DFT results

compound	space group	case	functional	remark	result
amorphous InGaZnO4	-	O atom (bonded to 3 In and 1 Ga; 2.68 Å from the defect) at an O vacancy holding one H (charge -1; as H on metal; the missing O was bonded to 1 In and 3 Ga; nearest metals Ga at 2.0 Å, Ga at 2.2 Å, Ga at 2.5 Å, In at 2.5 Å and In at 2.9 Å)	LAK on r²SCAN geometries	such values missed their lab check; a learned potential made the glass; metals trap two of the electrons, and in HSE06 such forms are almost never as stable as charge +1	¹⁷O quadrupolar coupling constant C_Q 2.12 MHz
amorphous SiO2 slab bearing 4.1 OH per square nanometer of surface	-	band of the wag of CH2 bonded to C and N (2 modes per cell) at the reacting site after the step O-H* + O-Hf(NEtMe)3* → (O)2Hf(NEtMe)2* + HNEtMe (earlier: Hf(NEtMe)4 binds at O-H and loses NEtMe as HNEtMe), 1.5 nm² cell	DFT (PBEsol)	not checked against measurements; one small patch, and a learned potential made the glass; the product may have lower forms	IR band intensity per simulation cell (electric field along the surface normal) 10 km/mol
MoOBr3	P21/c	-	optB88-vdW//rev-vdW-DF2	not checked against measurements; open d shells are described poorly without a U	ΔH_f (from solid Mo and O₂ gas and Br₂ gas) -1.24 eV/atom
Cl⁺ fragment ion production via e⁻ + MoCl2(CO) → MoCl(CO) + Cl⁺ + 2e⁻ in the gas phase	-	-	PBE0-D3(BJ)//ωB97X-D3(BJ)	not checked against measurements; a ground state's spin is unsure	thermochemical threshold at 0 K 16.51 eV
amorphous Al2O3 bearing 7.2 OH groups per square nanometer	-	Br atom (bonded to Al of the surface) of reacted SiBr4 (split into Br3HOSi (with OH from the slab, with no bond to the surface) and Br (on Al)), coverage 0.90 per nm²	HSE06 ΔSCF on r²SCAN+rVV10 geometries	its lab check passed, but had no case like this; one small patch, and a learned potential made the glass; the surface is metastable, as it has a lower form; other products may be lower	Br 3d5/2 core-electron binding energy (CEBE) from the adsorbate-free substrate's vacuum level on a scale anchored to one measured line 73.91 eV
zincblende aluminum antimonide	-	Ge_Al, charge +1, no free-carrier scattering, 1e20 defects/cm³	HSE06 (partly with r²SCAN force constants) + T-matrix and Boltzmann transport	the same calculation in r2SCAN missed its lab check on dopants that give free carriers; the defect's scattering is probably a little low	κ_lat at 300 K with boundary scattering (L = 20 nm) 5.70 W/(m K); κ_lat at 300 K with boundary scattering (L = 100 nm) 14.7 W/(m K); κ_lat at 300 K with boundary scattering (L = 1000 nm) 30.8 W/(m K)
wurtzite ZnO with Ca on 50% of the cation sites	-	stress-free, one quasi-random Zn24Ca24O48 cell, uniform polarization reversal through the layered hexagonal structure	r²SCAN+rVV10	-	mean distance moved by the anions relative to the cations 0.559 Å; effective charge of an anion over its travel -2.16 e
gaseous bis(acetylacetonato)zinc (Zn(acac)2)	-	C atom (bonded to 3 H and C; one of 4 alike), isolated molecule	r²SCAN+rVV10	-	r(C-H) 1.09 Å; length of the C–C bond 1.50 Å